Simulation summary

RhAl (Pm-3m), Sc migration by the vacancy mechanism, on Rh's site, paired with a vacancy of Rh by optB86b-vdW on r²SCAN geometries (remark: not checked against measurements; may not be converged with the cell's size) => E_b(solute–vacancy), with E_b > 0 for attraction 0.27 eV
pristine AlN (10-10) facet, C atom (in C6H16NSi; bonded to H, 2 C and N; one of 2 alike) of reacted SiH3(NiPr2) (split into C6H16NSi (on Al and N) and H (on Al)), coverage 1.08 per nm² by r²SCAN+rVV10 (remark: other products may be lower) => bonded C–H distance 1.09 Å, minimum C–C bond length 1.53 Å, max. C-C bond distance 1.54 Å, bonded C–N distance 1.54 Å, height z (z = 0 at the top heavy atom of the adsorbate-free surface) 2.8 Å
gallium mononitride, Sc-for-Ga substitution adjacent to a Ga-site vacancy, charge -2, spin 1/2, about C1 symmetry, nucleus: Ga with 4 N at 1.95 Å, 3.49 Å from the atom with the most spin by r²SCAN on HSE06 geometries => ⁶⁹Ga quadrupole coupling constant 1.98 MHz, spin density integrated over the atom's Voronoi cell -0.002 electrons
indium monophosphide, Pt-for-In substitution, charge +1, spin 1, about Cs symmetry, nucleus: In with 4 P at 2.55 to 2.60 Å, 4.13 Å from the atom with the most spin, mean of 2 alike by hybrid DFT (HSE06) (remark: the ground state is unsure; rough, as it's sensitive to the k-mesh; the isotropic part lacks core polarization) => smallest-magnitude principal value of the ¹¹⁵In hyperfine tensor 38.0 MHz, A(¹¹⁵In) principal value (second largest in magnitude) 39.0 MHz, ¹¹⁵In hyperfine A-tensor eigenvalue with the largest absolute value 56.5 MHz